DFT results

C14H24Si2 (C2/m); r2SCAN (remark: doubtful: it includes the strain energy of another functional's geometry); ΔEf: -0.15 eV atom⁻¹
Ti₄MnPd₃ (P4/mmm); HSE06 (remark: doubtful: it includes the strain energy of another functional's geometry); ΔEf: -0.35 eV atom⁻¹
Cd₂HgS₃ (Cc); PBEsol; computed direct gap Eg,dir: 0.456 eV
Ag6AsPO8 (R3), -4.5% biaxial strain in the (10-10) plane; r2SCAN; lattice parameter c: 10.10 angstrom; mass density: 6.666 g/cm^3; mean nearest-neighbor separation: 1.865 angstrom; shortest bond length from Ag to its first coordination sphere: 2.233 angstrom; maximum distance from Ag to its first-shell neighbors: 2.626 angstrom; strain perpendicular to the (101̄0) plane: 6.931 %
Li₄CdN₂ (C2/m), +1.2% biaxial strain in the (0001) plane; r2SCAN; direction-averaged hole mass mh (harmonic mean): 1.211 m₀; median energy of optical transitions: 4.043 eV; total energy per atom referenced to zero strain: 0.910 meV atom⁻¹; average in-plane stress (tensile positive): 1.762 GPa
Au₉AgIn₂ (I4/mmm), I4/mmm order with 56% unlike pairs; PBEsol; computed bandgap energy: 0.00 eV
Zr₃Co₈In (P3m1), spins ferromagnetic; PBEsol; softest optical mode frequency at q = 0 (negative if unstable): 91.97 cm-1
Ag4CuCl5 (R3m), +2.4% biaxial strain in the (0001) plane; HSE06; strain perpendicular to the (0001) plane: -2.657 %
NbTa5Mo6 (Immm), at 6 GPa; PBEsol; computed bandgap energy: 0.00 eV
YZnPS (R3̄m); r2SCAN+D3(BJ); direction-averaged hole mass mh (harmonic mean): 0.404 m₀
Hf₂ZrTiO₈ (Pm), +3% uniaxial strain along [001]; r2SCAN; computed direct gap Eg,dir: 4.093 eV
ZrTaAl (P63/mmc); HSE06; computed bandgap energy: 0.00 eV
SrPd₃B (Imma); MACE-MPA-0 (machine-learned potential); ΔEf: -0.47 eV atom⁻¹
BaSb₇O₉ (P4/mmm); PBEsol; ΔEf: -1.09 eV atom⁻¹
GaAl₄N₂P₃ (R3m), -1.6% biaxial strain in the (10-10) plane; PBEsol; V/N: 16.0 Å³/atom
Cs₃SeO₄F (I4/mcm); SevenNet-0 (machine-learned potential); softest optical mode frequency at q = 0 (negative if unstable): 28.20 cm-1